Q: What does RPBE give for cubic scandium nitride (Fm-3m) (fully relaxed (110)[1-10] shear deformation) (remark: the same calculation in r2SCAN missed its lab check; in r2SCAN an instability sets in before the peak)?
A: The ideal shear strength (first peak of the true stress) is 18.4 GPa.